DFT results

a-InGaZnO<sub>4</sub> cooled at a rate of 270 × 10¹² K/s, O atom (neighbours Zn at 1.89 Å (which has 4 O), Zn at 1.97 Å (5 O), In at 2.09 Å (6 O)), quenched, defect-free, sample ID 2 by LAK ΔSCF on r2SCAN geometries (remark: not checked against measurements; a learned potential made the glass) => core-electron binding energy shift ΔCEBE of O 1s from the O mean in the defect-free film -0.72 eV